Simulation summary

| Crystal | System | Functional | Remark | Result |
|---|---|---|---|---|
| B adsorbate on a Si-terminated tetragonal WSi2(112) slab | 1.2 B/nm², most stable site | RPBE on rescaled rev-vdW-DF2 geometries | the same calculation in rev-vdW-DF2 missed its lab check on pure metals; metastable, as a structure with a displaced host atom lies lower | adsorption energy for BH3(g) + * → B* + 3/2 H2(g) (negative if exothermic) 0.37 eV |
| atomic S on the Al-terminated Al3Ta(110) surface | 1.4 S atoms/nm², most stable site | rev-vdW-DF2 | this method missed its lab check on pure metals | energy of adsorption per S atom from H2S gas with release of H2 gas (negative for an exothermic process) -1.94 eV |
| H-terminated InN(000-1) | reaction GaCl(g) → GaCl* (adsorption of a growth species), 3/4 ML H, 1.30 nm² supercell | HSE06-D3(BJ)//r2SCAN+rVV10 | not checked against measurements | energy of the adsorbed system relative to the separated surface and adsorbate -1.89 eV |
| S adsorbed on Al/Rh-terminated RhAl(110) | 1.3 S/nm², most stable site | RPBE on rescaled rev-vdW-DF2 geometries | the same calculation in rev-vdW-DF2 missed its lab check on pure metals | energy of adsorption per S atom from H2S gas with release of H2 gas (negative for an exothermic process) -1.11 eV |